* SrAuAs (P63/mmc): PBEsol (remark: doubtful: differences from other cells or methods may come from unequal k-meshes, smearings or other settings) lowest zone-centre optic mode frequency (negative when imaginary) 53.34 cm⁻¹
* In2MnZnF6 (Fm-3m), +2% (110) biaxial strain, out-of-plane dimension fixed: MACE-MPA-0 (machine-learned potential) lowest zone-centre optic mode frequency (negative when imaginary) -33.06 cm⁻¹
* ordered Ba1.5Sr0.5HfS4 (C2): PBEsol lowest zone-centre optic mode frequency (negative when imaginary) 47.03 cm⁻¹, average electronic part of the relative permittivity 4.981, long-wavelength refractive index n∞ averaged over polarisation directions 2.232
* CaZnIn (I4/mmm): PBEsol lowest zone-centre optic mode frequency (negative when imaginary) 43.61 cm⁻¹